DFT results

crystal, symmetry, case, theory, result
(101)-oriented Ge₂MnRhSr surface, I4̄m2, "Mn termination above Ge, Ge, Rh, Sr, Mn, Ge, Ge, Rh and Sr and, on the other side, Sr termination above Rh and Ge", r²SCAN, mean surface energy 1.20 J/m²; mean tensile surface stress averaged over directions 0.6 N/m
AuV2S4, Imm2, "(010) surface, ending in 2 S over 2 V and, on the other side, ending in Au over 2 S", r²SCAN, mean surface energy 0.80 J/m²; mean tensile surface stress averaged over directions 1.1 N/m
BaCu(SeO3)2, C2/c, "(201) surface, ending in half a plane of Ba over SeO", r²SCAN, mean surface energy 0.31 J/m²; filled surface states above valence top 0.28 eV; mean tensile surface stress averaged over directions -0.1 N/m
Cu2BeGeTe4, I-4, "(001) surface, ending in half a plane of CuGe over 2 Te", r2SCAN+rVV10, mean surface energy 0.72 J/m²; mean tensile surface stress averaged over directions 1.1 N/m
(010)-oriented LuSn₂ surface, Cmcm, "2 Sn termination above Lu and, on the other side, Lu termination above Sn", r²SCAN, mean surface energy 0.92 J/m²; mean tensile surface stress averaged over directions 0.1 N/m
(101̄1)-oriented CuNi₃Si₂Sr₂ surface, P3m1, "half a plane of Ni termination above Si and, on the other side, half a plane of Ni termination above Cu", r²SCAN, mean surface energy 1.39 J/m²; mean tensile surface stress averaged over directions 0.7 N/m
Rh4Zn2AlSn, P4/mmm, "(101) surface, ending in 2 Zn over 2 Rh and, on the other side, ending in 2 Rh over AlSn", r²SCAN, mean surface energy 2.12 J/m²; mean tensile surface stress averaged over directions 1.8 N/m
(101̄1)-oriented Cu₃Ni surface, R3̄m, "Cu termination above Cu and Ni and, on the other side, Cu termination above Ni", r²SCAN, mean surface energy 1.93 J/m²; mean tensile surface stress averaged over directions 1.4 N/m
(100)-oriented CuFeGe₂Mn surface, Pmma, "MnCu termination above FeGe₂ and, on the other side, FeGe₂ termination above MnCu", r²SCAN, mean surface energy 1.40 J/m²; mean tensile surface stress averaged over directions 0.2 N/m
(101̄0)-oriented Mo₄O₃Zr₉ surface, P6₃/mmc, "2 Zr termination above 2 Zr and 4 O and, on the other side, Zr₄Mo termination above 2 Mo", r²SCAN, mean surface energy 1.91 J/m²; mean tensile surface stress averaged over directions 2.4 N/m
(100)-oriented ordered Ga₀.₂₅Al₀.₇₅P surface, P4̄3m, "Ga (out of GaAl) termination above 2 P and, on the other side, Al (out of GaAl) termination above 2 P", r²SCAN, mean surface energy 1.36 J/m²; empty surface states below conduction bottom 0.60 eV; mean tensile surface stress averaged over directions -0.3 N/m
(0001)-oriented BiInTe₂ surface, R3m, half a plane of In termination above Te, r2SCAN+rVV10, mean surface energy 0.29 J/m²; mean tensile surface stress averaged over directions 0.1 N/m
(101̄1)-oriented NiO₆PtSr₃ surface, R3̄c, "O termination above SrNi and, on the other side, Sr termination above O", r2SCAN+U, mean surface energy 1.32 J/m²; filled surface states above valence top 0.40 eV; empty surface states below conduction bottom 1.53 eV; mean tensile surface stress averaged over directions 0.7 N/m
(111)-oriented antiperovskite CInSc₃ surface, Pm3̄m, "C termination above Sc₃In and, on the other side, Sc₃In termination above C", r²SCAN, mean surface energy 2.22 J/m²; mean tensile surface stress averaged over directions 0.0 N/m
(110)-oriented GdIr₂ surface, Fd3̄m, "GdIr termination above Ir and, on the other side, Ir termination above GdIr", r²SCAN, mean surface energy 2.25 J/m²; mean tensile surface stress averaged over directions 2.2 N/m
(101)-oriented IrPd₃Sn₄Sr₂ surface, P4̄m2, "half a plane of Sr termination above PdSn and, on the other side, half a plane of Sr termination above IrSn", r²SCAN, mean surface energy 0.96 J/m²; mean tensile surface stress averaged over directions 0.6 N/m